First-principles data

r2SCAN meta-GGA predicts that Hg5Se2Te3 (I-4m2) has a unit-cell edge length a of 4.560 Å, a lattice parameter c of 31.90 Å, a mass per unit volume of 7.729 g/cm3, an average nearest-neighbour interatomic distance of 2.761 Å and a shortest interatomic distance of 2.716 Å.

rev-vdW-DF2 predicts that WV3Se8 (Cm) has a unit-cell edge length a of 12.63 Å, a cell parameter along the b axis of 3.318 Å, a lattice parameter c of 11.52 Å, a mass per unit volume of 6.739 g/cm3, an average nearest-neighbour interatomic distance of 2.487 Å and a conventional unit cell angle β of 98.72 deg.

r2SCAN meta-GGA gives substitutional Li on the Au site in Sr₂AuZn₅ (P2₁/m) (1 in 4) a unit-cell edge length a of 4.480 Å, a cell parameter along the b axis of 9.230 Å, a lattice parameter c of 8.705 Å, a doped-site bond distance d_avg, averaged over the 3 nearest neighbours of 2.762 Å and a relative change in volume per atom of 1.107 %.

r²SCAN+D3(BJ) gives Ga substituting for Sn in HfSnS2Se2 (P-3m1) (1 in 4) a unit-cell edge length a of 3.684 Å, a lattice parameter c of 11.75 Å, a doped-site bond distance d_avg, averaged over the 6 nearest neighbours of 2.500 Å and a relative change in volume per atom of -3.901 %.

r2SCAN meta-GGA predicts that substitutional As on the N site (site 4 of 8) in Y₃Sc₅N₈ (Cm) (1 in 16) has a unit-cell edge length a of 21.85 Å, a cell parameter along the b axis of 3.351 Å, a lattice parameter c of 5.783 Å, a doped-site bond distance d_avg, averaged over the 6 nearest neighbours of 2.516 Å and a relative change in volume per atom of 4.571 %.

r2SCAN meta-GGA gives substitutional W on the vanadium site in Cu3Au-type VIr₃ (1 in 8) a unit-cell edge length a of 3.818 Å, a doped-site bond distance d_avg, averaged over the 12 nearest neighbours of 2.710 Å and a relative change in volume per atom of 0.642 %.

GGA-PBEsol predicts that substitutional Nb on the U site in UPd₂Ga (Pnma) (25% Nb) has a unit-cell edge length a of 7.637 Å, a cell parameter along the b axis of 6.748 Å, a lattice parameter c of 5.378 Å, a doped-site bond distance d_avg, averaged over the 15 nearest neighbours of 3.142 Å and a relative change in volume per atom of -3.193 %.

HSE06 hybrid DFT gives Cs₂PdSe₂ (Immm) a unit-cell edge length a of 3.858 Å, a cell parameter along the b axis of 7.908 Å, a lattice parameter c of 10.75 Å, a mass per unit volume of 5.370 g/cm3, an average nearest-neighbour interatomic distance of 2.974 Å and a mean nearest-neighbour (NN) distance of cesium for a coordination number of 17 of 4.046 Å.